DFT results

Within r2SCAN, V_O + 2 H near the a-Al2O3/a-InGa3Zn2O8 interface (in the amorphous Al2O3, 5.2 Å away from interface 1) (remark: one site in one model; one charge is only metastable; the passivant doesn't stay bonded at the defect; the same calculation in HSE06 missed its lab check) is found to have an ε(+4/+3) − E_VBM, a-InGa3Zn2O8 of 3.53 eV and an ε(+3/+2) − E_VBM, a-InGa3Zn2O8 of -0.70 eV. Within CCSD(T)//ωB97X-D3(BJ), gaseous GeMe(NH2)3 (name: triamino(methyl)germane) (remark: not checked against measurements) is found to have a first vertical ionization energy of 9.12 eV and an adiabatic ionization energy of 8.48 eV. Cl_i defect in amorphous In-Ga-Zn oxide, cation ratio In:Ga:Zn = 2:1:2 (charge -1, as a chloride ion, with Cl bonded to Zn at 2.57 Å, In at 2.58 Å) was studied in r2SCAN (remark: a learned potential made the glass), where its maximum harmonic wavenumber ν̃_max of the defect atoms, host held fixed equals 232 cm^-1 and its atoms-in-molecules (AIM) charge on that chlorine atom equals -0.70 e. Within ωB97X-D3(BJ), gaseous BEtCl (name: chloro(ethyl)boron) is found to have a Hirshfeld charge q(B) of 0.09 e, an ethyl group Hirshfeld charge q(Et) of -0.04 e, a Hirshfeld charge q(Cl) of -0.05 e, a Hirshfeld atomic spin population of boron of 0.74, a net Hirshfeld spin population (α − β) on CH2CH3 of 0.13 and a Hirshfeld atomic spin population of chlorine of 0.13.